crystal; case; functional; remark; result
(0001) LaF3; ligand transfer F* + BCl3 → Cl* + BFCl2, which hands Cl to a top La atom (originally bonded to 9 F), 1.33 nm² cell; r2SCAN+rVV10; not checked against measurements; "energy of the lowest-energy bound state located relative to the separated reactants -2.12 eV; reaction energy from the most stable bound state found to the separated products 1.36 eV"
fluorinated wurtzite ZnO(10-10), with 11.9 F per nm²; ligand transfer F* + B(CH3)3 → CH3* + BF(CH3)2, which hands CH3 to a top Zn atom (originally bonded to 4 F and 1 O), 1.34 nm² cell; HSE06-D3(BJ)//r2SCAN+rVV10; "not checked against measurements; the surface is metastable, as it has a lower form"; "energy of the lowest-energy bound state located relative to the separated reactants -0.67 eV; reaction energy from the most stable bound state found to the separated products 0.62 eV"
amorphous HfF4; ligand transfer F* + Al(CH3)3 → CH3* + AlF(CH3)2, which hands CH3 to a top Hf atom (originally bonded to 6 F), 1.39 nm² cell; ωB97M-V//r2SCAN+rVV10; "not checked against measurements; one site of one small amorphous model"; "energy of the lowest-energy bound state located relative to the separated reactants -1.77 eV; reaction energy from the most stable bound state found to the separated products 1.96 eV"
α-AlF3(01-12) carrying one AlF3 adspecies; ligand transfer F* + Zn(acac)2 → acac* + ZnF(acac), which hands acac to the added Al atom (originally bonded to 5 F), 1.92 nm² cell; ωB97M-V//r2SCAN+rVV10; not checked against measurements; energy of the lowest-energy bound state located relative to the separated reactants -2.94 eV
(10-14) MgCl2; ligand transfer Cl* + Sn(acac)2 → acac* + SnCl(acac), which hands acac to a top Mg atom (originally bonded to 5 Cl), 1.56 nm² cell; rev-vdW-DF2//r2SCAN+rVV10; not checked against measurements; "energy of the lowest-energy bound state located relative to the separated reactants -1.72 eV; reaction energy from the most stable bound state found to the separated products 1.13 eV"
(110) MgF2; ligand transfer F* + Sn(acac)2 → acac* + SnF(acac), which hands acac to a top Mg atom (originally bonded to 5 F), 1.58 nm² cell; r2SCAN+rVV10; not checked against measurements; "energy of the lowest-energy bound state located relative to the separated reactants -2.87 eV; reaction energy from the most stable bound state found to the separated products 2.29 eV"
ZnF2(110) with one added ZnF2 unit; ligand transfer F* + HCl → Cl* + HF, which hands Cl to the added Zn atom (originally bonded to 5 F), 1.65 nm² cell; HSE06-D3(BJ)//r2SCAN+rVV10; not checked against measurements; energy of the lowest-energy bound state located relative to the separated reactants -1.21 eV
(01-12) InF3; ligand transfer F* + B(CH3)3 → CH3* + BF(CH3)2, which hands CH3 to a top In atom (originally bonded to 6 F), 1.17 nm² cell; RPBE//r2SCAN+rVV10; not checked against measurements; "energy of the lowest-energy bound state located relative to the separated reactants -0.35 eV; reaction energy from the most stable bound state found to the separated products 0.18 eV"